Computed values

Calculations on the $\mathrm{Si_{Ga}}$–$\mathrm{Al_{Zn}}$ complex in IGZO (space group P2/m) (ordered alloy) with HSE06 yield a binding energy for Fermi level at the valence band maximum (positive means attraction) of -0.24 eV, a binding energy for Fermi level in the middle of the gap (positive means attraction) of -0.24 eV, a binding energy for Fermi level at the conduction band minimum (positive means attraction) of -0.24 eV and a binding energy for neutral defects (positive means attraction) of -0.24 eV.
Calculations on the AsFeNb (100) surface (space group Pnma) (top layer Nb, then Fe) with r2SCAN yield an E$_{vac}$ − E$_{F}$ of 4.4 eV.